Crystal; Space group; Theory; Lowest optical phonon frequency at Γ (imaginary shown as negative) [cm^-1]
In2Pt3W; P4/mmm, #123; r2SCAN; 35.28